Computed values

crystal & space group & system & method & N(E) within ~0.4 eV of EF [states/eV per atom] \\
\hline
Y2Pt3NiGe4 & C222 & aluminum-for-germanium substitution (site 2 of 3), 1 in 12 & BLYP & 0.537 \\